First-principles data

According to rev-vdW-DF2, AbC BaC-stacked SnSSe on HfSe2, with SnSSe ordered Se-Sn-S from the bottom (stacking listed bottom to top, anions in uppercase, layers strained to a common in-plane lattice constant) (remark: not checked against measurements; sensitive to the choice of valence shells) has an energy referenced to the AbC AcB stacking order of 14.90 meV per unit cell and an interlayer spacing d (between the facing atomic planes) of 3.136 Å.